[HSE] Y₂GeSe (No. 166): near-Fermi-level density of states (DOS, window half-width ≈ 0.4 eV) = 0.149 states/eV per atom
[GGA-PBEsol] Ti₅MoN₆ (No. 189): near-Fermi-level density of states (DOS, window half-width ≈ 0.4 eV) = 0.587 states/eV per atom, spin polarization near the Fermi level = 0.17 %, modulus of rigidity (Hill average) = 185.9 GPa, isotropic Young's modulus in the Voigt–Reuss–Hill (VRH) scheme = 460.1 GPa, elastic constant C11 = 535.8 GPa, elastic constant C12 = 187.6 GPa